a Ge dangling bond (backed by three O) with added OH near the interface of GeO2 on Ge(001), 3.6 Å into the amorphous GeO2 from interface 2
functional: HISS
remark: one site in one model; a nearby site is lower; a lower state of another sort isn't counted; the site was built around H, so may be tight; a lower structure may be missing; not checked against measurements
E_b (positive if bound) relative to an isolated OH radical at fixed charge 0: 4.47 eV
ΔE_b (positive if bound) vs. free •OH, E_F = (E_VBM + E_CBM)/2 of Ge: 4.47 eV

an As dangling bond (backed by two Ga and one As) with added OH near the interface of Al2O3 on As-terminated GaAs(001), 1.2 Å into the GaAs from interface 2, the lower As-terminated (001) face of GaAs against Al2O3
functional: HISS
remark: one site in one model; the site was built around H, so may be tight; a lower structure may be missing; the passivant also bonds to other atoms; a nearby site is lower; a lower state of another sort isn't counted; not checked against measurements
E_b (positive if bound) relative to an isolated OH radical at fixed charge -1: 2.11 eV